Simulation summary

According to HSE06 hybrid DFT, Bi2O2Se (I4/mmm) has a theoretical smallest direct band-gap energy Eg,dir of 2.19 eV, a theoretical band gap with SOC of 0.87 eV, a density ρ of 9.55 g/cm³ and a decomposition energy (negative if stable) of -29 meV/atom. At the r2SCAN meta-GGA level, Zn3InGaO6 (R3m) shows a volume per atom of 12 Å³/atom. At the r²SCAN+rVV10 level, Na3VO4 (Pmn2_1) shows a net magnetization of 0.0 μB/atom. At the time-dependent r²SCAN level, MgCr2V2S8 (Imm2) shows a main EELS peak energy (TDDFT) of 21.6 eV. According to HSE06 hybrid DFT, CdGaON (Pca2_1) has a theoretical electronic band gap of 1.7 eV. At the HSE06+D3 level, BiSbTeSe2 (R3m) shows an E_f of -0.3 eV atom⁻¹. According to r²SCAN+rVV10, a (001)-oriented Ta5W3 surface (P4/mmm) has a γ_surf of 3.2 J/m². According to r2SCAN meta-GGA, Ta2Si (I4/mcm) has a modulus of elasticity in shear of 124 GPa and a Young's modulus E of 315 GPa.